Simulation summary

formula	space group	system	method	result
titanium (Ti)	P6/mmm	neutral interstitial O atom, 36-atom supercell, elemental reference states	DFT (PBEsol)	energy of formation -5.87 eV
Li4BaSe2I2	P4/mmm	Bi substituting for Se, 1 in 8	MACE-MPA-0 (machine-learned potential)	substitution energy 3.11 eV